Simulation summary

| Crystal | Symmetry | Method | Shifted height of the branch point above the conduction-band bottom [eV] |
|---|---|---|---|
| Mg₃Se₂S | No. 36 | derived from HSE06 and from an estimate of the branch point (r²SCAN) | -1.474 |